First-principles data

Compound, Case, Functional, Remark, "ΔE_seg (bulk Al substitutional reference, negative = exothermic segregation) [eV]"
fcc Al Σ11 (113)[1-10] symmetric tilt grain boundary containing Zr solute, "substituting on the most open Al site, one solute atom per 0.93 nm²", r2SCAN, this method missed its lab check; may depend on the cell's size, -0.33